DFT results

r2SCAN predicts that the monoclinic CrTi2HfC4(010) surface (C2/m) (6.1 Å thick film) has a work function φ of 3.87 eV.
r2SCAN predicts that a thin (100)-oriented layer of NiCo2W (thickness ≈ 9 Å, indexed as {110} in the underlying tetragonal cell) has a work function φ of 4.81 eV.